{"formula": "methyl alcohol adsorbed on a bare (100)-oriented TaC substrate", "case": "coverage 0.78 per nm², intact", "xc": "RPBE", "shortest interfacial O-Ta bond, adsorbate O to substrate Ta [Å]": 2.45}